## In-Ga-Zn oxide (amorphous, 3:1:2 metal atomic ratio), Ga atom (bonded to 4 O; to 5 O without the defect; 3.07 Å from the defect) at an O vacancy holding two H (charge 0; as two H on metals; the missing O was bonded to 2 In and 1 Ga; nearest metals In at 1.8 Å, Ga at 2.1 Å, In at 2.4 Å, Ga at 3.1 Å and Zn at 3.4 Å)
r2SCAN meta-GGA results
remark: such values missed their lab check; a learned potential made the glass; includes a lasting rearrangement of the glass
nuclear quadrupole coupling constant C_Q of ⁷¹Ga: 18.6 MHz
ηQ: 0.87

## amorphous InGaZnO4 of low density (4.75 g/cm³), Ga atom (bonded to 4 O; 3.29 Å from the defect) at an O vacancy holding two H (charge +2; as one H on metal and a hydroxyl; the missing O was bonded to 2 In and 1 Ga; nearest metals Ga at 1.7 Å, In at 2.0 Å, In at 2.4 Å, Ga at 3.3 Å and Zn at 3.8 Å)
r2SCAN meta-GGA results
remark: such values missed their lab check; a learned potential made the glass
nuclear quadrupole coupling constant C_Q of ⁷¹Ga: 33.6 MHz
ηQ: 0.32

## amorphous Ga2O3, Ga atom (bonded to 5 O at 1.85 to 2.23 Å), defect-free quenched configuration #3
HSE06 on r²SCAN geometries results
remark: such values missed their lab check; a learned potential made the glass
nuclear quadrupole coupling constant C_Q of ⁷¹Ga: -17.6 MHz

## In-Ga-Zn oxide (amorphous, 2:2:1 metal atomic ratio), Ga atom (neighbours O at 1.86, 1.87 and 1.88 Å; H at 1.57 Å; nearest metal Zn at 3.14 Å; 1.57 Å from the defect) at interstitial H (charge -1; as H on metal; nearest metals Ga at 1.6 Å, Ga at 2.4 Å, Zn at 2.5 Å, Zn at 3.0 Å and In at 3.5 Å)
HSE06 on r²SCAN geometries results
remark: such values missed their lab check; a learned potential made the glass; usually not the lowest form at this charge; includes a lasting rearrangement of the glass
nuclear quadrupole coupling constant C_Q of ⁷¹Ga: -17.4 MHz
ηQ: 0.70

## amorphous In-Ga oxide (In:Ga = 3:1), Ga atom (bonded to 4 O at 1.84 to 1.93 Å), defect-free, quenched sample 4
r²SCAN with semicore states results
remark: such values missed their lab check; a learned potential made the glass; the sign means little, as η is near 1
nuclear quadrupole coupling constant C_Q of ⁷¹Ga: -14.2 MHz

## amorphous oxide of In and Ga in the atomic ratio 1:1, Ga atom (bonded to 4 O; 2.63 Å from the defect) at interstitial H (charge +1; as a hydroxyl; nearest metals Ga at 2.5 Å, Ga at 2.6 Å, In at 2.7 Å, In at 3.0 Å and In at 3.0 Å)
LAK on r²SCAN geometries results
remark: such values missed their lab check; a learned potential made the glass
nuclear quadrupole coupling constant C_Q of ⁷¹Ga: 9.7 MHz

## In-Ga-Zn oxide (amorphous, 1:3:2 metal atomic ratio), Ga atom (bonded to 5 O; 3.19 Å from the defect) at interstitial H (charge -1; as H on metal; nearest metals In at 1.8 Å, Ga at 2.7 Å, Ga at 2.7 Å, Zn at 2.8 Å and Zn at 2.9 Å)
LAK on r²SCAN geometries results
remark: such values missed their lab check; a learned potential made the glass; usually not the lowest form at this charge
nuclear quadrupole coupling constant C_Q of ⁷¹Ga: 15.2 MHz

## amorphous oxide of Ga and Zn in the atomic ratio 1:1, Ga atom (bonded to 5 O at 1.90 to 2.03 Å), defect-free quenched configuration #1
r2SCAN meta-GGA results
remark: such values missed their lab check; a learned potential made the glass
nuclear quadrupole coupling constant C_Q of ⁷¹Ga: 7.0 MHz
ηQ: 0.46

## In-Ga-Zn oxide (amorphous, 1:2:1 metal atomic ratio), Ga atom (with a share of the trapped electrons; neighbours O at 1.88, 1.92 and 2.06 Å; nearest metal Ga at 2.61 Å; 1.63 Å from the defect) at an O vacancy (charge 0; the missing O was bonded to 3 Ga; nearest metals Ga at 1.6 Å, Ga at 1.8 Å, Ga at 2.4 Å, Zn at 2.7 Å and Ga at 3.5 Å)
LAK on r²SCAN geometries results
remark: such values missed their lab check; a learned potential made the glass
nuclear quadrupole coupling constant C_Q of ⁷¹Ga: 28.6 MHz
ηQ: 0.89

## In-Ga-Zn oxide (amorphous, 2:1:1 metal atomic ratio), Ga atom (bonded to 4 O; 3.77 Å from the defect) at an O vacancy holding one H (charge -1; as H on metal; the missing O was bonded to 2 In and 1 Ga; nearest metals In at 1.9 Å, Ga at 2.1 Å, In at 2.3 Å, Zn at 2.7 Å and Zn at 3.2 Å)
LAK on r²SCAN geometries results
remark: such values missed their lab check; a learned potential made the glass; it may ionize in a larger cell; metals trap two of the electrons, and in HSE06 such forms are almost never as stable as charge +1
nuclear quadrupole coupling constant C_Q of ⁷¹Ga: -5.2 MHz

## In-Ga-Zn oxide (amorphous, 1:3:6 metal atomic ratio), Ga atom (bonded to 4 O at 1.83 to 1.89 Å), defect-free quenched configuration #2
r2SCAN meta-GGA results
remark: such values missed their lab check; a learned potential made the glass
nuclear quadrupole coupling constant C_Q of ⁷¹Ga: 12.4 MHz
ηQ: 0.89

## amorphous oxide of In and Ga in the atomic ratio 1:5, Ga atom (bonded to 4 O; 3.05 Å from the defect) at an O vacancy holding one H (charge -1; as H on metal; the missing O was bonded to 3 Ga; nearest metals Ga at 1.6 Å, In at 1.8 Å, Ga at 2.1 Å, Ga at 3.1 Å and Ga at 3.4 Å)
LAK on r²SCAN geometries results
remark: such values missed their lab check; a learned potential made the glass; metals trap two of the electrons, and in HSE06 such forms are almost never as stable as charge +1
nuclear quadrupole coupling constant C_Q of ⁷¹Ga: -24.0 MHz

## amorphous oxide of Ga and Zn in the atomic ratio 5:1, Ga atom (bonded to 4 O; 3.81 Å from the defect) at interstitial H (charge -1; as a hydroxyl; nearest metals Ga at 2.6 Å, Zn at 2.7 Å, Ga at 3.1 Å, Ga at 3.2 Å and Ga at 3.3 Å)
HSE06 on r²SCAN geometries results
remark: such values missed their lab check; a learned potential made the glass; metals trap two of the electrons, and in HSE06 such forms are almost never as stable as charge +1; includes a lasting rearrangement of the glass
nuclear quadrupole coupling constant C_Q of ⁷¹Ga: 15.0 MHz

## In-Ga-Zn oxide (amorphous, 4:2:3 metal atomic ratio), Ga atom (bonded to 4 O; 3.70 Å from the defect) at an O vacancy (charge +2; the missing O was bonded to 1 Ga and 2 Zn; nearest metals Zn at 2.0 Å, Ga at 2.1 Å, Zn at 2.3 Å, In at 3.5 Å and Ga at 3.6 Å)
r2SCAN meta-GGA results
remark: such values missed their lab check; a learned potential made the glass
nuclear quadrupole coupling constant C_Q of ⁷¹Ga: -15.9 MHz
ηQ: 0.81

## amorphous oxide of Ga and Zn in the atomic ratio 2:1, Ga atom (bonded to 4 O; 3.19 Å from the defect) at an O vacancy holding one H (charge +1; as H on metal; the missing O was bonded to 2 Ga and 1 Zn; nearest metals Ga at 1.8 Å, Zn at 2.0 Å, Ga at 2.5 Å, Zn at 3.1 Å and Ga at 3.3 Å)
HSE06 on r²SCAN geometries results
remark: such values missed their lab check; a learned potential made the glass
nuclear quadrupole coupling constant C_Q of ⁷¹Ga: -15.8 MHz

## amorphous oxide of In and Ga in the atomic ratio 1:2, Ga atom (bonded to 4 O; 3.84 Å from the defect) at an O vacancy (charge +2; the missing O was bonded to 1 In and 2 Ga; nearest metals Ga at 2.1 Å, In at 2.1 Å, Ga at 2.2 Å, Ga at 2.6 Å and Ga at 3.4 Å)
HSE06 on r²SCAN geometries results
remark: such values missed their lab check; a learned potential made the glass; includes a lasting rearrangement of the glass
nuclear quadrupole coupling constant C_Q of ⁷¹Ga: 22.4 MHz